DFT results

When a Sr antisite on the Ra site (Sr(Ra)) in radium strontium selenide (Ra2SrSe3) in P-3m1, trigonal is calculated with r2SCAN+rVV10 with HSE06 band edges, the (0/+) donor level above the valence band is 0.06 eV and the (0/+) donor level below the conduction band is 2.90 eV. When Li on Mg's site in Mg2SiO4 in Fd-3m is calculated with HSE06 hybrid DFT (remark: further charges may be stable), the (-/0) acceptor level above the valence band is 0.99 eV and the (-/0) acceptor level below the conduction band is 5.99 eV. We ran r2SCAN+rVV10 on a dilute Al solute in TaIrTe4 in Pmn21 (remark: it replaces Ta) and found that its dissolution enthalpy under solute-saturated conditions is 0.78 eV and its solute misfit volume is 6.7 Å³ per solute atom. When MgTe2O5(001) surface in Pbcn, orthorhombic (Te-terminated, with O beneath, from the bulk band edges) is calculated with r2SCAN meta-GGA, the E_vac − E_CBM is 2.0 eV. We ran HSE06 hybrid DFT on the (0001) surface of β-MoSi2 in P6222 (ending in MoSi2 over MoSi2, from the bulk band edges) and found that its E_vac − E_CBM is 3.3 eV. We ran r2SCAN+rVV10 on a neutral Se-site vacancy (V(Se)) in Cd2TeSe in P-4m2, tetragonal (Se-rich) and found that its energy of formation with atoms fixed at their unrelaxed positions is 3.88 eV and its ΔM_tot is 0.0 μ_B. We ran HSE06 hybrid DFT on mullite-type YMn2O5(100) surface (terminated by 2 O, with Y beneath, from the bulk band edges) and found that its E_vac − E_CBM is 3.3 eV. We ran r2SCAN meta-GGA on the (11-1) surface of Li3TaO4 in P2/c (ending in Li2O over LiO, 2 O, LiTa, 2 O, Ta and LiO, from the bulk band edges) and found that its E_vac − E_CBM is 1.4 eV. When N incorporated on the O sublattice (N(O)) in strontium zinc oxide (Sr2ZnO3) in Pnma, orthorhombic (site 4c at 0.02 0.25 0.4) is calculated with r2SCAN with HSE06 band edges, the zero-phonon line energy E_ZPL for capture of a hole by the defect with charge -1 is 2.24 eV, the dFC (hole capture, initial charge state -1) is 0.74 eV, the ⟨ħω⟩ (h⁺ capture, initial q = -1) is 47 meV, the lower bound on the electron–phonon coupling strength (Huang–Rhys S) for hole capture at defect charge -1 is 15.7, the classical hole capture barrier (q = -1) is 0.76 eV and the Eem (radiative h⁺ capture, initial charge -1) is 1.50 eV. We ran r2SCAN with HSE06 band edges on a native O interstitial (O(i)) in potassium cadmium oxide (K2CdO2) in Pbcn, orthorhombic and found that its (-/0) acceptor level above the valence band is 2.32 eV, its (-/0) acceptor level below the conduction band is 0.41 eV, its (2-/-) double acceptor level above the valence band is 2.49 eV and its (2-/-) double acceptor level below the conduction band is 0.24 eV. We ran r2SCAN meta-GGA on the (001) surface of Ni3ZnB2 in C2/m (ending in Zn over Ni) and found that its Zn surface-atom displacement along the outward normal, referenced to the slab center is -0.14 Å. We ran HSE06 hybrid DFT on zinc orthosilicate-IV(010) surface (O-terminated, with Zn beneath, from the bulk band edges) and found that its E_vac − E_CBM is 4.3 eV.